Simulation summary

compound; space group; system; theory; remark; result
HfO2; Pca21; La on Hf's site, charge +1, spin 1, about C1 symmetry, nucleus: O with 2 Hf at 2.02 to 2.13 Å, 1 O at 2.29 Å and 1 La at 2.49 Å, 2.29 Å from the atom with the most spin; r2SCAN on HSE06 geometries; "a lower, rearranged state exists; the defect's images may have set the spin's place; the electron may be partly the host's own; in a test radical the isotropic part was over 25% off the all-electron value"; "¹⁷O Fermi contact term -30.4 MHz; uniaxial hyperfine constant b of the oxygen-17 nucleus (A∥ = a + 2b) -29.4 MHz"
α-Al2O3; -; N_O–Hf_Al center, charge +1, spin 1/2, about C1 symmetry, nucleus: O with 4 Al at 1.85 to 2.02 Å, 2.62 Å from the atom with the most spin; r2SCAN on HSE06 geometries; in a test radical the isotropic part was over 25% off the all-electron value; "¹⁷O Fermi contact term -17.3 MHz; uniaxial hyperfine constant b of the oxygen-17 nucleus (A∥ = a + 2b) -8.69 MHz"
monoclinic ZrO2; -; H_i–Sc_Zr center, charge -1, spin 1/2, about C1 symmetry, nucleus: O with 4 Zr at 2.16 to 2.28 Å, 3.98 Å from the atom with the most spin; HSE; this charge is never the stable one; "¹⁷O Fermi contact term -0.85 MHz; uniaxial hyperfine constant b of the oxygen-17 nucleus (A∥ = a + 2b) -2.71 MHz; site spin magnetisation (Voronoi-cell integration) 0.022 electrons; p contribution to the site's PAW-sphere spin magnetisation 0.009 electrons"
C-type Y2O3; -; Ge_Y–Ge_Y center, charge -1, spin 1/2, on the Y site with 6 O at a mean 2.28 Å and the Y site with 6 O at a mean 2.28 Å, about C1 symmetry, nucleus: O with 1 Ge at 1.84 Å and 3 Y at 2.35 to 2.44 Å, 1.84 Å from the atom with the most spin; PBEsol on HSE06 geometries; this charge is never the stable one; "¹⁷O Fermi contact term -54.8 MHz; uniaxial hyperfine constant b of the oxygen-17 nucleus (A∥ = a + 2b) -13.1 MHz; electric quadrupole interaction constant eQV_zz/h of O-17 -4.18 MHz; site spin magnetisation (Voronoi-cell integration) 0.086 electrons"
monoclinic Ga2O3; -; Ga_i–Ca_Ga center, charge +1, spin 1/2, on the Ga site with 6 O at a mean 2.00 Å, about C1 symmetry, nucleus: O with 4 Ga at 1.90 to 2.11 Å, 2.92 Å from the atom with the most spin; HSE; this charge is never the stable one; "¹⁷O Fermi contact term -79.7 MHz; uniaxial hyperfine constant b of the oxygen-17 nucleus (A∥ = a + 2b) -10.0 MHz; electric quadrupole interaction constant eQV_zz/h of O-17 -2.08 MHz; asymmetry of the EFG tensor 0.60; site spin magnetisation (Voronoi-cell integration) 0.070 electrons; local s-channel spin population (PAW-sphere projection) 0.009 electrons"
zircon-type HfSiO4; -; V_Hf–Ti_Hf center, charge -1, spin 1/2, about C1 symmetry, nucleus: O with 1 Si at 1.58 Å and 1 Hf at 2.00 Å, 2.9 Å from the atom with the most spin; DD-PBE0 on HSE06 geometries; this charge is never the stable one; "¹⁷O Fermi contact term -3.77 MHz; uniaxial hyperfine constant b of the oxygen-17 nucleus (A∥ = a + 2b) -3.84 MHz; electric quadrupole interaction constant eQV_zz/h of O-17 -3.96 MHz; site spin magnetisation (Voronoi-cell integration) 0.020 electrons"
HfZrO4; Pc; Al_Hf–Al_Hf center, polar orthorhombic phase, Hf and Zr in alternate (001) planes, charge -1, spin 1/2, about C1 symmetry, nucleus: O with 1 Al at 2.03 Å, 1 Hf at 2.05 Å, 1 Zr at 2.18 Å and 1 O at 2.24 Å, 2.24 Å from the atom with the most spin; DD-PBE0 on HSE06 geometries; this charge is never the stable one; "¹⁷O Fermi contact term -61.1 MHz; uniaxial hyperfine constant b of the oxygen-17 nucleus (A∥ = a + 2b) -40.2 MHz; electric quadrupole interaction constant eQV_zz/h of O-17 -2.80 MHz; site spin magnetisation (Voronoi-cell integration) 0.242 electrons"
periclase (MgO); -; V_Mg–Sc_Mg center, charge +1, spin 1, about C2v symmetry, nucleus: O with 6 Mg at 2.07 to 2.13 Å, 2.95 Å from the atom with the most spin, mean of 2 alike; HSE; HSE06, which gave the structure, may spread the hole too far; "¹⁷O Fermi contact term -0.97 MHz; uniaxial hyperfine constant b of the oxygen-17 nucleus (A∥ = a + 2b) -2.48 MHz; electric quadrupole interaction constant eQV_zz/h of O-17 -0.71 MHz; asymmetry of the EFG tensor 0.57; site spin magnetisation (Voronoi-cell integration) 0.027 electrons; p contribution to the site's PAW-sphere spin magnetisation 0.025 electrons"
rutile SnO2; P42/mnm; point defect Os_Sn, charge +1, spin 3/2, about D2h symmetry, nucleus: O with 1 Os at 1.96 Å and 2 Sn at 2.11 to 2.13 Å, 1.96 Å from the atom with the most spin, mean of 4 alike; DD-PBE0 on HSE06 geometries; -; "¹⁷O Fermi contact term -2.88 MHz; uniaxial hyperfine constant b of the oxygen-17 nucleus (A∥ = a + 2b) -4.61 MHz; electric quadrupole interaction constant eQV_zz/h of O-17 6.12 MHz; site spin magnetisation (Voronoi-cell integration) 0.129 electrons"